Computed values

PBEsol on r2SCAN+rVV10 geometries gives a substrate-free brookite-type TiO₂ film ((210) orientation, 5 cation layers) (indexing cell: 9.2 × 5.4 × 5.1 Å, adsorbates: none) (remark: not checked against measurements; these methods wrongly put other TiO2 phases below rutile) an energy relative to bulk rutile (P42/mnm) of 140.7 meV per cation and an energy of the bulk counterpart above bulk rutile (P42/mnm) of -41.9 meV per cation.